DFT results

r2SCAN+rVV10 with HSE06 band edges run on 2H-WSe2 (P63/mmc), interstitial Mn, with the pure elements as reservoirs (remark: a lower state may be missing; not checked against measurements) finished: formation energy with the Fermi level at midgap = 1.75 eV, stable charge state q at midgap E_F = 2 e
r2SCAN+rVV10 run on rock salt Al0.83Sc0.17N with Gd on 2.08% of the cation sites, stress-free, one quasi-random Al39Sc8GdN48 cell finished: mean Bader net atomic charge on aluminum = 2.53 e, mean Bader net atomic charge on scandium = 1.90 e, mean Bader net atomic charge on gadolinium = 1.86 e, mean Bader net atomic charge on nitrogen = -2.41 e
r2SCAN on HSE06 geometries run on wurtzite AlN (P63mc), C on N's site next to a vacancy of N, charge +3, spin 1/2, about Cs symmetry finished: integrated spin density summed over all Al sites = 0.11 electrons, integrated spin density summed over all C sites = 0.62 electrons, integrated spin density summed over all N sites = 0.28 electrons
CCSD(T)//ωB97X-D3(BJ) run on gas-phase dissociative electron attachment e⁻ + CH3C≡CH → C2H + CH3⁻, parent molecule: propyne (remark: not checked against measurements) finished: thermochemical reaction threshold ΔE(0 K) = 5.33 eV
r2SCAN+rVV10 run on native copper oxide modeled as Cu2O(100) with 5.6 bridging OH nm⁻², reaction OH* + BuPO3H2 → O2P(OH)Bu* + H2O (BuPO3H2 = butylphosphonic acid), supercell area of 1.43 nm² finished: final-state (FS) bond length of the new Cu–O bond = 1.89 Å
DFT-r2SCAN run on Ge (Fd-3m) doped with 0.463 at.% substitutional Al (2.0×10²⁰ cm⁻³), neutral dopants in a periodic supercell, undoped r2SCAN lattice parameters, without SOC, CBM taken at L (remark: not checked against measurements) finished: conduction valley offset ΔE_Γ from the band edge (undoped host) = -0.062 eV, shift of the Γ-point conduction band valley relative to E_C after doping = 0.011 eV, conduction valley offset ΔE_Δ from the band edge at k/k_X = 0.81 in the undoped crystal = 0.346 eV, change with doping in the height above the conduction band edge of the valley lying 0.81 of the way from Γ to X = -0.008 eV
DFT-HSE06 run on near-interfacial V_O defect with one S atom added, a-Al2O3 on a-InGaZnO4, z = 0.4 Å into amorphous Al2O3, with z = 0 at interface 2 (remark: one site in one model; includes a wider rearrangement of the stack; an unsure charge correction; a lower structure may be missing; not checked against measurements) finished: energy gain on capture of a free S atom (positive if bound) without change of the charge state +2 = 2.63 eV, binding energy E_b referenced to an isolated S atom, positive for a bound state, for the Fermi level at the middle of the amorphous InGaZnO4 band gap = 2.63 eV, energy required to remove the S atom to a free atom, with the Fermi level at the CBM of amorphous InGaZnO4 = 2.65 eV
r2SCAN+rVV10 run on Pt-substitutional Ta in freestanding ML 1T-PtSe2 (remark: a lower bound, as the guest's own compounds aren't counted; not checked against measurements) finished: defect formation energy in the neutral charge state, Pt-rich limit, bulk bcc Ta as the Ta reservoir = -0.57 eV, defect formation energy in the neutral charge state, Se-rich limit, bulk bcc Ta as the Ta reservoir = -1.63 eV
scalar-relativistic r2SCAN run on an isolated pair of neutral Cu and Pb atoms, lowest electronic state found, relative to the separate atoms (remark: not checked against measurements) finished: pair interaction energy at an interatomic distance of 0.8 Å = 508.5 eV, pair interaction energy at an interatomic distance of 0.9 Å = 314.5 eV
r2SCAN+rVV10 run on amorphous SiO2 with a surface OH concentration of 4.1 per nm², reaction O-H* + (O)2SiCl2* → (O)3SiCl* + HCl (later ligand exchange; following O-H* + SiCl4 → O-SiCl3* + HCl and then O-H* + O-SiCl3* → (O)2SiCl2* + HCl; the grafted Si is bonded to two O of the surface), surface supercell of 1.45 nm² (remark: one patch of a glass that a learned potential made) finished: zero-point energy correction to the activation energy = -0.10 eV
B2GP-PLYP-D3(BJ)//ωB97X-D3(BJ) run on gas-phase dissociative ionization e⁻ + InH2(OMe) → InH(OMe) + H⁺ + 2 e⁻ (remark: not checked against measurements) finished: thermochemical reaction threshold ΔE(0 K) = 16.42 eV
PBE0-D3(BJ)/SMD//B3LYP-D4 run on conversion of CH3COOH and Si(CH3)(OSiH3)3 to Si(CH3)(OSiH3)2(OC(O)(CH3)) and SiH3(OH) in aqueous medium, 1 M undissociated species in pure water, implicit solvent only (remark: checked against only a few measurements) finished: Gibbs free energy of reaction at 25 °C = 27.9 kJ/mol
ωB97M-V/C-PCM//B3LYP-D4 run on aqueous reaction H2O + [Si(OH)3(OIn(OH)3)]⁻ → Si(OH)4 + [In(OH)4]⁻, 1 M undissociated species in pure water, implicit solvent only (remark: checked against only a few measurements) finished: Gibbs free energy of reaction at 25 °C = 25.7 kJ/mol
r2SCAN on r2SCAN+rVV10 geometries run on clean NiSi(010) slab (Miller indices referred to the Pnma cell with b shortest), surface Ni atom (bonded to 4 Si, and to N of the adsorbate; 0.1 Å above the adsorbate-free surface's top heavy atom) beside intact adsorbed N2O, surface coverage 0.89 nm⁻² (remark: the thin slab distorts; the surface is metastable, as it has a lower form; at best metastable, as a reacted form is lower; a bond of the surface opens) finished: Q_Bader of Ni (ground state) = -0.30 e, Bader charge on Ni in the core-hole state, including the charge of the hole = 0.05 e
r2SCAN+rVV10 run on bare Cu(111) slab, reaction [C4H4N]* + HfCp(NMe2)3 → NMe2* + [C4H4N]Hf(C5H5)(NMe2)2* (HfCp(NMe2)3 = (cyclopentadienyl)tris(dimethylamido)hafnium) at a full inhibitor layer of pyrrole (bound by pyrrole → C4H4N* + ½ H2; 4.0 per nm²), less one molecule per cell,, supercell area of 1.48 nm² (remark: not checked against measurements; from a constrained structure, not a true saddle) finished: transition-state energy relative to the separated reactants = -0.21 eV, activation barrier from the adsorbed state = 0.96 eV
DFT-r2SCAN run on amorphous In-Ga-Zn oxide (In:Ga:Zn = 10:1:1), 60 In atoms, defect-free, quenched sample 1 (remark: not checked against measurements; a learned potential made the glass) finished: average initial-state chemical shift in In 1s binding energy for the 30 sites that are 5-fold coordinated by oxygen, referenced to the mean over all indium sites = 0.12 eV, average initial-state chemical shift in In 1s binding energy for the 29 sites that are 6-fold coordinated by oxygen, referenced to the mean over all indium sites = -0.13 eV
r2SCAN+rVV10 run on OH-terminated amorphous HfO2 (6.7 OH nm⁻²), reaction [C5HF6O2]* + Hf(NMe2)4 → NMe2* + [C5HF6O2]Hf(NMe2)3* (Hf(NMe2)4 = tetrakis(dimethylamido)hafnium) at a full inhibitor layer of hexafluoroacetylacetone (enol) (bound by Hhfac + OH* → C5HO2F6* + H2O; 2.5 per nm²), supercell area of 1.19 nm² (remark: not checked against measurements; from a constrained structure, not a true saddle; one patch of a glass that a learned potential made) finished: transition-state energy relative to the separated reactants = 2.57 eV, activation barrier from the adsorbed state = 3.25 eV
rev-vdW-DF2 run on dissociation of adsorbed RuH2(PF3)2 into adsorbed RuH(PF3)2 and adsorbed H on the Ru/Si-terminated (110) surface of CsCl-type RuSi (remark: this method puts whole depositions too far uphill) finished: reaction energy at infinite separation of the adsorbed species = 0.11 eV
rev-vdW-DF2 run on W(110) with adsorbed WF finished: shortest bond from adsorbate W to surface W = 2.52 Å, d(W–F) in the adsorbate = 1.89 Å
harmonic transition-state theory on r2SCAN+rVV10//rev-vdW-DF2 run on the reaction RhCl(PF3)2* → Rh(PF3)2* + Cl* on Rh(111) precovered with 6.4 Cl per nm², 1.57 nm² cell (remark: the same calculation in rev-vdW-DF2 missed its lab check on clean surfaces' barriers; the slab's lower magnetic state isn't used; may be too fast, as any rise to the separated fragments isn't counted) finished: log10 of the forward rate coefficient in s⁻¹ at 200 °C = 8.0, log10 of the forward rate coefficient in s⁻¹ at 300 °C = 8.8, log10 of the forward rate coefficient in s⁻¹ at 400 °C = 9.5
DFT-r2SCAN run on amorphous multicomponent oxide with In, Ga and Zn cations in a mole ratio of 3:1:1, O atom (bonded to 3 In and 1 Zn; 3.88 Å from the defect) at interstitial H (charge -1; as H on metal; nearest metals Ga at 1.6 Å, Ga at 2.1 Å, Ga at 3.1 Å, In at 3.2 Å and In at 3.2 Å) (remark: such values missed their lab check; a learned potential made the glass; usually not the lowest form at this charge) finished: ¹⁷O NMR quadrupolar coupling parameter C_Q = 3.98 MHz, electric field gradient asymmetry parameter = 0.23
DFT-r2SCAN run on a-InGaZnO4 model prepared by cooling at 270 K/ps, O atom (bonded to 1 In, 2 Ga and 1 Zn; 3.69 Å from the defect) at interstitial H (charge -1; as H on metal; nearest metals Ga at 1.6 Å, Ga at 2.0 Å, In at 2.6 Å, Zn at 3.5 Å and Zn at 3.5 Å) (remark: not checked against measurements; a learned potential made the glass; usually not the lowest form at this charge; without the cell's charged background, about 0.2 eV higher per unit of positive charge; with the core hole its sign may differ) finished: O 1s binding energy shift in the initial-state approximation, relative to the O mean in the pristine film = 0.10 eV, initial-state O 1s core-level binding energy shift relative to the same atom in the defect-free structure = -0.12 eV
ωB97X-D3(BJ) run on gaseous Si(iBu)F2⁻, singlet, anion of: difluoro(isobutyl)silicon finished: Si–C interatomic distance (central atom to ligand) = 1.947 Å, Si–F interatomic distance (central atom to ligand) = 1.690 Å, minimum C-Si-F angle = 96 degrees, widest angle at silicon between Si–C and Si–F bonds = 98 degrees, angle F-Si-F = 97 degrees
RPBE ΔSCF on r2SCAN+rVV10 geometries run on bare NiAl(110), F atom (bonded to Al of the surface) of reacted NF3 (split into N (on Al and Ni) and 3 × F (on Al)), coverage 1.08 per nm² (remark: its lab check passed, but had no case like this; other products may be lower) finished: F 1s binding energy (referenced to the Fermi level, calibrated to one measured line) = 683.50 eV